When ordered Mg0.25Zn0.75O in P3m1 ((0001) in-plane biaxial strain of +2%) is calculated with DFT-PBEsol (remark: without LO-TO splitting), the maximum zone-center phonon frequency (no LO-TO splitting) is 565 1/cm.